First-principles data

At the r2SCAN level, Hf4CuSnC2 in P-6m2 shows an average Bader volume of Hf of 13.6 Å3, an average Bader volume of Cu of 21.2 Å3, an average Bader volume of Sn of 27.1 Å3 and an average Bader volume of C of 14.0 Å3. At the HSE06 level, orthorhombic Rb₄AuO in Cmcm shows a bandgap calculated with spin–orbit coupling (SOC) of 0.00 eV. According to r2SCAN, rhombohedral Ca₂Ni₃Ge in R3̄m has a V/N of 15.9 Å^3/atom. According to r2SCAN, trigonal CaSiTeO₆ in P312 has a number of electrons in occupied 3p states per Si atom of 0.8, a barycentre of the filled part of the Si 3p band referenced to the valence band edge E_v of -4.36 eV, a number of electrons in occupied 5s states per Te atom of 0.7, a barycentre of the filled part of the Te 5s band referenced to the valence band edge E_v of -9.19 eV, a number of electrons in occupied 5p states per Te atom of 1.3 and a barycentre of the filled part of the Te 5p band referenced to the valence band edge E_v of -5.00 eV. At the r2SCAN+rVV10 level, rhombohedral KNa₂ScI₆ in R3 shows a V/N of 38.7 Å^3/atom. According to r2SCAN, ZrPdGa in Pnma has an enthalpy of formation of -0.72 eV per atom. At the r2SCAN level, tetragonal Hf₄GaSi in P4/mcc shows a K_0 of 137 GPa. At the r2SCAN level, orthorhombic Ti₃W₂MoB₄ in Amm2 shows a number of electrons in occupied 2p states per B atom of 2.6 and a mean energy of the filled boron 2p states measured from the Fermi level of -3.91 eV. At the HSE06 level, tetragonal Ru₂TiGe in P4/mmm shows a theoretical bandgap energy of 0.00 eV. According to r2SCAN, SrIn4 in C2/m has an enthalpy of formation of -0.41 eV per atom. At the r2SCAN with spin–orbit coupling level, triclinic C₁₅H₁₄N₂O₂S in P1̄ shows a hole-band spin splitting of 0.00 meV, a spin-splitting coefficient α_VB of 0.00 eV Å, a conduction-band spin splitting of 0.00 meV and a spin-splitting coefficient α_CB of 0.00 eV Å. According to r2SCAN+rVV10 shifted to the HSE06 gap, monoclinic K₃La₂AcS₆ in C2/m has a static refractive index n(0) of 2.11, a high-frequency dielectric constant of 4.47, a refractive index at 589 nm of 2.21, a double refraction at long wavelengths of 0.109, a birefringence Δn at 589 nm of 0.133 and an Abbe coefficient of 16.